Q: What does rev-vdW-DF2 give for H atom adsorbed on Ru(0001) at a CO precoverage of 3.8 nm⁻² (lateral cell area: 1.59 nm²) (remark: this method missed its lab check on clean surfaces; the clean surface's cell may differ in width)?
A: The adsorption energy relative to that on the clean surface (positive = destabilized) is 0.06 eV.

Task: estimate the rev-vdW-DF2 result for the NH3 adsorbate on Rh(111) precovered with acetylacetonate (acac) at an areal density of 1.9 nm⁻² (1.57 nm² cell, acac: acetylacetonate) (remark: this method missed its lab check on clean surfaces; the clean surface's cell may differ in width).
Answer: adsorption energy relative to that on the clean surface (positive = destabilized) -0.13 eV

Q: What does rev-vdW-DF2 give for O3(ads) on O-precovered Ir(111) with an O areal density of 9.7 × 10^14 cm⁻² (lateral cell area: 1.03 nm²) (remark: this method missed its lab check on clean surfaces; the layer rearranges into a higher form than its reference, and a lower one may exist; it may split as it lands; an adsorbed state may be short-lived; the search may have missed a lower arrangement of the layer)?
A: The adsorption energy relative to that on the clean surface (positive = destabilized) is 1.09 eV.

Task: estimate the optB88-vdW//rev-vdW-DF2 result for Zn(C2H5)2 on C2H5-precovered Mo(110) (3.6 C2H5/nm²) (lateral cell area: 1.12 nm²) (remark: the same calculation in rev-vdW-DF2 missed its lab check on clean surfaces; the layer rearranges into a higher form than its reference, and a lower one may exist; an adsorbed state may be short-lived; it may split as it lands).
Answer: adsorption energy relative to that on the clean surface (positive = destabilized) 0.44 eV